We ran MACE-MPA-0 (machine-learned potential) on trigonal MgZn2Se3 (P3m1) and found that its frequency of the lowest Γ-point optical mode (negative values denote imaginary frequencies) is 29.70 cm^-1.